Calculated properties

HSE run on InSnTe (R-3m, no. 166) finished: calculated energy gap = 0.4 eV